According to r2SCAN+rVV10, the band of the antisymmetric N-C stretch of CH3 bonded to N (mixed with the rock of CH3 bonded to N; the 3rd highest in wavenumber of 3 such; 2 modes per cell) at the reacting site after the step Ti(NMe2)4 → Ti(NMe2)3* + NMe2* on bare ruthenium (0001) substrate (1.0 nm² surface cell) (remark: the product may have lower forms) has an average length of the stretching bonds of 1.463 angstrom, a longitudinal interatomic force constant (Cartesian IFC) of the bond of 18.2 eV/Å² and a relative contribution of the named vibration to the band of 47 %.
At the r2SCAN+rVV10 level, the band of the N-Si stretch of Si bonded to three C and N (mixed with the Ti-N stretch of N bonded to Si and five Ti; motion of the slab's own bonds; one mode per cell) at the reacting site after the step SiMe3Cl → SiMe3* + Cl* on bare TiN(100) (1.2 nm² surface cell) (remark: the product may have lower forms) shows an average length of the stretching bonds of 1.763 angstrom, a longitudinal interatomic force constant (Cartesian IFC) of the bond of 14.5 eV/Å² and a relative contribution of the named vibration to the band of 43 %.
At the rev-vdW-DF2 level, the band of the O-C stretch of CH3 bonded to O (2 modes per cell) at the reacting site after the step N-H* + Si(nPr)(OMe)3 → N-Si(nPr)(OMe)2* + MeOH on (0001) face of beta-Si$_3$N$_4$ carrying 6.0 NH$_2$ sites and 6.0 NH sites per nm² (1.5 nm² surface cell) (remark: the product may have lower forms) shows an average length of the stretching bonds of 1.428 angstrom.
According to rev-vdW-DF2, the band of the S-H stretch of weakly hydrogen-bonded SH2 bonded to Zn (the higher in wavenumber of 2 such; one mode per cell) at the reacting site after the step S-H* + MoO2Cl2 → S-MoO2Cl* + HCl on zincblende ZnS(110) surface with one H$_2$S adsorbed per surface Zn atom and 1/3 of the molecules dissociated to SH + H (1.2 nm² surface cell) (remark: the product may have lower forms) has an average length of the stretching bonds of 1.371 angstrom.
At the r2SCAN+rVV10 level, the band of the symmetric Si-C stretch of CH3 bonded to Mo and Si (one mode per cell) at the reacting site after the step SiHMe3 → SiMe3* + H* on bare molybdenum (110) substrate (1.1 nm² surface cell) (remark: the product may have lower forms) shows an average length of the stretching bonds of 1.917 angstrom and a longitudinal interatomic force constant (Cartesian IFC) of the bond of 10.1 eV/Å².
At the r2SCAN+rVV10 level, the band of the O-H stretch of hydrogen-bonded OH bonded to Si (one mode per cell) at the reacting site before the step O-HfCl3* + glycol → O-HfCl2(OCH2CH2OH)* + HCl (earlier: HfCl4 binds at O-H and loses Cl as HCl) on α-cristobalite SiO2(101) with 4.9 single silanols per nm² (1.6 nm² cell) shows an average length of the stretching bonds of 0.969 angstrom, a longitudinal interatomic force constant (Cartesian IFC) of the bond of 45.3 eV/Å² and a hydrogen-bonding distance r(H···Cl) of 2.26 angstrom.
According to rev-vdW-DF2, the band of the Hf-O stretch of O bonded to Hf and three Zr (mixed with the Zr-O stretch of O bonded to Hf and three Zr; Zr-O stretch of O bonded to Hf and Zr; one mode per cell) at the reacting site before the step O-H* + O-HfCl3* → (O)2HfCl2* + HCl (earlier: HfCl4 binds at O-H and loses Cl as HCl) on hydroxyl-covered monoclinic ZrO$_2$($\bar{1}$11) with 4.5 bridged OH groups per nm² (1.3 nm² surface cell) has an average length of the stretching bonds of 2.111 angstrom.
According to GGA-PBEsol, the band of the symmetric Ge-H stretch of GeH3 bonded to Ge (one mode per cell) at the reacting site after the step Ge2H6(g) → Ge2H5* + H* (at the two atoms of one dimer (bare Ge and bare Ge)) on otherwise H-covered Si(001)-2×1 (2.4 nm² cell) (remark: the product may have lower forms) has an average length of the stretching bonds of 1.538 angstrom.
At the rev-vdW-DF2 level, the band of the O-H stretch of OH bonded to Ga (2 modes per cell) at the reacting site after the step O-H* + MoO2Cl2 → O-MoO2Cl* + HCl on saturated GaAs(110) with one Ga–OH bond per topmost Ga and one As–H bond per topmost As (1.4 nm² surface cell) (remark: the product may have lower forms) shows an average length of the stretching bonds of 0.975 angstrom.
According to GGA-PBEsol, the band of the symmetric N-H stretch of weakly hydrogen-bonded NH2 bonded to Ga (2 modes per cell) at the reacting site before the step N-H* + SiMe3(NMe2) → N-SiMe3* + HNMe2 on saturated GaN(10$\bar{1}$0) with one Ga–NH$_2$ bond per topmost Ga and one N–H bond per topmost N (1.0 nm² surface cell) has an average length of the stretching bonds of 1.032 angstrom.
At the GGA-PBEsol level, the band of the Ga-O stretch of O bonded to Ga and W (mixed with the W-O stretch of O bonded to Ga and W; one mode per cell) at the reacting site after the step O-WF5* + H2O → O-WF4(OH)* + HF (earlier: WF6 binds at O-H and loses F as HF) on amorphous InGaZnO$_4$ surface with 6.9 OH groups per nm² (1.2 nm² surface cell) (remark: one small patch, and a learned potential made the glass; the product may have lower forms) shows an average length of the stretching bonds of 1.894 angstrom.
At the rev-vdW-DF2 level, the band of the antisymmetric La-O stretch of O bonded to three La (one mode per cell) on fluorinated hexagonal La2O3(0001), with 15.0 F per nm² (1.2 nm² cell) (remark: one of several forms of this termination) shows an average length of the stretching bonds of 2.340 angstrom.
At the r2SCAN+rVV10 level, the band of the Hf-N stretch of N bonded to two C and Hf (mixed with the rock of CH3 bonded to N; rock of CH3 bonded to C; one mode per cell) at the reacting site after the step N-H* + Hf(NEtMe)4 → N-Hf(NEtMe)3* + HNEtMe on saturated AlN(10$\bar{1}$0) with one Al–NH$_2$ bond per topmost Al and one N–H bond per topmost N (0.9 nm² surface cell) (remark: the product may have lower forms) shows an average length of the stretching bonds of 2.097 angstrom.
At the rev-vdW-DF2 level, the band of the Mo-Cl stretch of Cl bonded to Mo (one mode per cell) at the reacting site after the step MoO2Cl2 → MoO2Cl* + Cl* on pristine Ge(100) in the p(2×2) asymmetric-dimer structure (1.3 nm² surface cell) (remark: the product may have lower forms) shows an average length of the stretching bonds of 2.273 angstrom.
According to rev-vdW-DF2, the band of the Si-O stretch of O bonded to Hf and Si (one mode per cell) at the reacting site after the step O-H* + SiH3(NSi2H6) → O-SiH3* + disilazane on hydroxylated monoclinic HfO$_2$($\bar{1}$11) with terminal and bridging OH densities of 2.3 and 2.3 nm⁻² respectively (1.3 nm² surface cell) (remark: the product may have lower forms) has an average length of the stretching bonds of 1.655 angstrom.
At the r2SCAN+rVV10 level, the band of the C-H stretch of CH bonded to two C and Ru (the higher in wavenumber of 2 such; 8 modes per cell) at the reacting site after the step RuCp2 → C10H9Ru* + H* (RuCp2 dissociates at a C-H bond of a ring) on Ir(111) with fcc-site O at one-quarter-monolayer coverage in a (2×2) arrangement (1.0 nm² surface cell) (remark: the product may have lower forms) shows an average length of the stretching bonds of 1.081 angstrom and a longitudinal interatomic force constant (Cartesian IFC) of the bond of 33.8 eV/Å².
According to GGA-PBEsol, the band of the C-C stretch of CH2 bonded to C and Si (mixed with the C-C stretch of CH3 bonded to C; rock of CH3 bonded to C; the lower in wavenumber of 2 such; one mode per cell) at the reacting site after the step O-H* + Si(nPr)Cl3 → O-Si(nPr)Cl2* + HCl on hydroxylated α-Al$_2$O$_3$(0001) slab bearing 15.3 bridging OH per square nanometer of surface (1.4 nm² surface cell) (remark: the product may have lower forms) has an average length of the stretching bonds of 1.528 angstrom.